Compound  Symmetry  Functional  ΔEf [eV atom⁻¹]
Ca3Mg7Sn4  C2/m  r²SCAN  -0.42
NiPtTeO6  P42nm  r²SCAN+U  -1.07
Y2Zn3Ga  Pmm2  r²SCAN  -0.54
Mg5GaSn4  P4/mmm  r²SCAN  -0.08
V4GaSnC2  P-6m2  r²SCAN  -0.46
Ag3FeF7  Cmmm  r²SCAN+U  -1.77
LiSr2PaS5  Cmc21  r²SCAN+rVV10  -2.05
K3Ce2MgS6  C2/m  r²SCAN+rVV10  -1.91